| Compound | Space group | Theory | Theoretical smallest direct gap [eV] |
|---|---|---|---|
| BaHf3O9Sr2 | P-3m1, trigonal | DFT-HSE06 | 5.466 |
| GaSc2BN4 | P3m1 | DFT-PBEsol | 2.284 |